First-principles data

OH-terminated m-HfO2(-111) (terminal OH: 2.3 nm⁻², bridging OH: 2.3 nm⁻²), C atom (in C8H20N2OTa; bonded to 3 H and C; C-C 1.52 Å; one of 2 alike) of the adsorbed product of the step O-Ta(NtBu)(NEt2)2* + H2O → O-Ta(NtBu)(NEt2)(OH)* + HNEt2 (earlier: Ta(NtBu)(NEt2)3 binds at O-H and loses NEt2 as HNEt2), 0.76 nm⁻² coverage by r2SCAN ΔSCF on r2SCAN+rVV10 geometries (remark: not checked against measurements; the product may have lower forms) → core-level C 1s binding-energy shift (relative to C bonded to 3 H and C in gaseous Ta(NtBu)(NEt2)3, C-C 1.53 Å) 0.54 eV, initial-state part of the C 1s shift (relative to C bonded to 3 H and C in gaseous Ta(NtBu)(NEt2)3, C-C 1.53 Å) 1.07 eV, final-state (screening) part of the C 1s shift (relative to C bonded to 3 H and C in gaseous Ta(NtBu)(NEt2)3, C-C 1.53 Å) -0.53 eV
OH-terminated amorphous SiO2 (4.1 OH nm⁻²), C atom (in a molecule with no bond to the surface; bonded to 2 H and 2 C; one of 2 alike) of intact adsorbed BuNH2, 0.69 nm⁻² coverage by PBEsol ΔSCF on r2SCAN+rVV10 geometries (remark: not checked against measurements; one small patch, and a learned potential made the glass; the surface is metastable, as it has a lower form) → core-level C 1s binding-energy shift (relative to C bonded to 2 H and 2 C in gaseous BuNH2, a mean over 2 such atoms) -0.67 eV